Calculations on the MAX-phase Ti₂AlN (0001)/rhombohedral Ca₂Pt₃O₈ (0001) interface with r2SCAN+rVV10 yield a shortest interatomic distance across the interface of 2.00 Å.
Calculations on the cubic FeNi₃ (110)/perovskite lanthanum lutetium oxide (001) interface with r2SCAN+rVV10 yield a shortest interatomic distance across the interface of 1.94 Å and an interface dipole potential step ΔV of 1.90 eV.
With r2SCAN+rVV10, we obtain for the orthorhombic iridium monosilicide (011)/orthorhombic germanium monosulfide (100) interface a shortest interatomic distance across the interface of 2.27 Å and an interface dipole potential step ΔV of 0.43 eV.
Calculations on Cmcm ZrSi(111) on P3121 Se(10-10) with r2SCAN+rVV10 yield a shortest interatomic distance across the interface of 2.27 Å and an interface dipole potential step ΔV of -0.97 eV.
With r2SCAN+rVV10, we obtain for the delafossite PtCoO₂ (0001)/cubic rubidium hexachloroplumbate (111) interface a shortest interatomic distance across the interface of 2.29 Å and an interface dipole potential step ΔV of 0.17 eV.
Calculations on the tetragonal dihafnium silicide (101)/trigonal SrMg₂Sb₂ (0001) interface with r2SCAN+rVV10 yield a shortest interatomic distance across the interface of 2.61 Å and an interface dipole potential step ΔV of 0.22 eV.
With r2SCAN+rVV10, we obtain for I4/mmm TiAl3(001) on I-42d MgSiAs2(101) a shortest interatomic distance across the interface of 2.48 Å and an interface dipole potential step ΔV of -0.02 eV.
Calculations on the orthorhombic hafnium disilicide (010)/tetragonal tin monoxide (001) interface with r2SCAN+rVV10 yield a shortest interatomic distance across the interface of 2.87 Å and an interface dipole potential step ΔV of -0.14 eV.
With r2SCAN+rVV10, we obtain for the tetragonal Zr₃Te (100)/tetragonal AgLaOS (001) interface a shortest interatomic distance across the interface of 2.63 Å and an interface dipole potential step ΔV of -1.03 eV.
Calculations on the FeB-type zirconium monogermanide (001)/tetragonal lanthanum oxyfluoride (101) interface with r2SCAN+rVV10 yield a shortest interatomic distance across the interface of 2.04 Å and an interface dipole potential step ΔV of 1.01 eV.
With r2SCAN+rVV10, we obtain for the silicon carbide (110) [F4̄3m]/hexagonal chromium disilicide (101̄0) interface a shortest interatomic distance across the interface of 1.93 Å.
With r2SCAN+rVV10, we obtain for the orthorhombic dicobalt silicide (001)/hexagonal aluminum nitride (112̄0) interface a shortest interatomic distance across the interface of 1.82 Å and an interface dipole potential step ΔV of 0.69 eV.
Calculations on P6/mmm AlB2(0001) on R-3m Cs2O(0001) with r2SCAN+rVV10 yield a shortest interatomic distance across the interface of 3.33 Å and an interface dipole potential step ΔV of 3.88 eV.
Calculations on the hexagonal Ta₂AlC (0001)/tetragonal platinum(II) sulfide (101) interface with r2SCAN+rVV10 yield a shortest interatomic distance across the interface of 2.35 Å and an interface dipole potential step ΔV of -0.25 eV.
Calculations on the CrB-type tantalum monoboride (111)/skutterudite iridium triarsenide (110) interface with r2SCAN+rVV10 yield a shortest interatomic distance across the interface of 2.10 Å and an interface dipole potential step ΔV of -0.74 eV.
With r2SCAN+rVV10, we obtain for the fcc platinum (100)/orthorhombic Cs₂P₃ (111) interface a shortest interatomic distance across the interface of 2.22 Å and an interface dipole potential step ΔV of 4.22 eV.